| Formula | Symmetry | System | Theory | Remark | Result |
|---|---|---|---|---|---|
| K2AgAuS2 | C2/m | (100) surface, 12.1 Å film | optB86b-vdW | - | calculated direct gap E_g,dir 1.878 eV |
| PtMg2SrGe(100) surface | I4mm | 4.4 Å film | GGA-PBEsol | doubtful | DOS near E_F (about ±0.2 eV) 0.507 states/eV per atom |